[HSE06] GaN, Cd substituting for Ga paired with Cd substituting for Ga (CdGa–CdGa), charge -1, spin 1/2, about Cs symmetry, nucleus: Cd with 4 N at 2.15 to 2.19 Å, part of the defect, 2.19 Å from the atom with the most spin, the higher in isotropic coupling's size of 2 such (remark: the isotropic part lacks core polarization): principal component of the ¹¹¹Cd A tensor smallest in absolute value = 199 MHz, second-largest-magnitude principal value of the ¹¹¹Cd hyperfine tensor = 276 MHz, principal component of the ¹¹¹Cd A tensor largest in absolute value = 300 MHz
[ωB97M-V/SMD//B3LYP-D4] wet-etch step in which aqueous NH2O⁻ breaks the Si(OH)2-Si bond on a Si(100)-like edge of the H-capped Si10 cage, 3 additional explicit H₂O, etchant at 1 mol L⁻¹, associative reaction path (remark: this method missed its lab check; the change with temperature is unreliable): Gibbs free energy of activation ΔG‡ at 80 °C for the greatest climb from the reactants or any previously reached minimum = 45.2 kJ/mol, log10 of the reaction rate per bond in 1/s from the Eyring equation at 80 °C with 1 M etchant = 6.2
[HSE06] InP, As substituting for In (AsIn), charge +1, spin 1/2, about Td symmetry, nucleus: In with 4 P at 2.55 to 2.61 Å, 2.61 Å from the atom with the most spin, mean of 12 alike (remark: the isotropic part lacks core polarization): ¹¹⁵In isotropic hyperfine constant = -10.9 MHz, anisotropic ¹¹⁵In hyperfine interaction constant b (A∥ = a + 2b) = 1.57 MHz
[r²SCAN with half a core hole] amorphous InGaO_x (In/Ga = 1/5), mean spectrum of 8 random O atoms, melt-quench model no. 6, without defects, 1 eV smearing, energy calibration from the experimental ZnO peak position (remark: not checked against measurements; a learned potential made the glass): O K-edge peak absorption cross section (single peak) = 1.08 Mb
[PBEsol ΔSCF on r²SCAN+rVV10 geometries] hydroxylated β-Ga2O3(010) at a terminal OH coverage of 5.8 nm⁻² and a bridging OH coverage of 5.8 nm⁻², Mo atom (bonded to 6 F, and to O of the surface) of intact adsorbed MoF6, adsorption density 0.73 nm⁻² (remark: not checked against measurements; at best metastable, as a reacted form is lower; a bond of the surface opens; less sure, as electrons probably drifted into a level that the hole pulls down; less sure for a transition metal in a compound): Mo 3d5/2 chemical shift referenced to the molybdenum atom bonded to 6 F in the free MoF6 molecule = -3.99 eV
[PBEsol on rescaled r²SCAN geometries] TiC (Fm-3m), interstitial He atom (He_i), a further low-energy defect structure, host C dislodged to an off-lattice position by He taking its site, 6 Ti and 4 C around the He atom, which lies 0.43 Å from the closest ideal C site (remark: not checked against measurements): energy relative to the most stable r2SCAN site (He with 6 Ti and 4 C neighbors, host C displaced off the lattice sites) excluding zero-point energy = -0.05 eV
[ωB97X-D3(BJ)] the gas-phase reaction MoOF4 + SiH(NH2)3 → MoH(OSi(NH2)3)F4, second reactant: a molecular model of a hydride on nitride; surface modeled: silicon nitride (remark: the new group bends back onto the metal, which a surface may not allow): Mo Hirshfeld charge (product) = 0.96 e, Si Hirshfeld charge (product) = 0.51 e
[TASK] interstitial O near the interface of amorphous SiO2 on monolayer MoS2, 0.1 Å into the monolayer MoS2 from interface 1, bonded to 1 S at charge 0, bonded to 1 S at charge -2 (remark: one site in one model; shallow levels aren't counted): stable charge state across the band gap of monolayer MoS2 = 0.00 e